Simulation summary

| compound | symmetry | case | functional | remark | result |
|---|---|---|---|---|---|
| Sr2CoH5 | I4mm | - | MACE-MPA-0 (machine-learned potential) | - | modulus of rigidity (Hill average) 28.45 GPa; E_VRH 71.29 GPa; elastic stiffness coefficient c11 83.47 GPa; elastic stiffness coefficient c12 38.49 GPa; elastic stiffness coefficient c13 26.60 GPa; elastic stiffness coefficient c33 83.06 GPa |
| Lu2ScO2 | I4/mmm | on the lattice of Lu2BiO2 | r²SCAN | doubtful: a control may not isolate what it is meant to, or may not be quite as described | modulus of rigidity (Hill average) 23.84 GPa; E_VRH 60.83 GPa |
| Be2Sn2P3Sb | C2, #5 | same cell size and shape as Be2Sn2P3As | GGA-PBEsol | - | modulus of rigidity (Hill average) 46.28 GPa; E_VRH 118.2 GPa; νH 0.277; longitudinal sound velocity vl (polycrystalline) 5.558 km s⁻¹; isotropic aggregate VS 3.086 km s⁻¹; Debye temperature derived from elastic moduli 376.5 K |
| HfAg | P4/nmm | - | SevenNet-l3i5 (machine-learned potential) | - | modulus of rigidity (Hill average) 33.25 GPa; E_VRH 90.91 GPa; elastic stiffness coefficient c11 136.4 GPa; elastic stiffness coefficient c12 98.45 GPa; elastic stiffness coefficient c13 106.0 GPa; elastic stiffness coefficient c33 131.3 GPa |
| GeSnO3 | R3m, #160 | - | GGA-PBEsol | - | modulus of rigidity (Hill average) 49.38 GPa; E_VRH 129.1 GPa; elastic stiffness coefficient c11 221.5 GPa; elastic stiffness coefficient c12 119.8 GPa; elastic stiffness coefficient c13 61.38 GPa |
| Pt5Ni7 | P2, #3 | - | MEAM (force field) | - | modulus of rigidity (Hill average) 74.58 GPa; E_VRH 201.4 GPa; νH 0.350; longitudinal sound velocity vl (polycrystalline) 4.637 km s⁻¹; isotropic aggregate VS 2.226 km s⁻¹; Debye temperature derived from elastic moduli 319.0 K |
| Sc6Zn7 | R-3m, #166 | - | MACE-MPA-0 (machine-learned potential) | - | modulus of rigidity (Hill average) 31.30 GPa; E_VRH 81.01 GPa; elastic stiffness coefficient c11 103.8 GPa; elastic stiffness coefficient c12 42.55 GPa; elastic stiffness coefficient c13 45.62 GPa; elastic stiffness coefficient c33 116.3 GPa |
| RhCu7 | P2/m, #10 | - | PET-OMat-S (machine-learned potential) | - | modulus of rigidity (Hill average) 52.40 GPa; E_VRH 141.2 GPa; νH 0.347; longitudinal sound velocity vl (polycrystalline) 4.896 km s⁻¹; isotropic aggregate VS 2.369 km s⁻¹; Debye temperature derived from elastic moduli 344.6 K |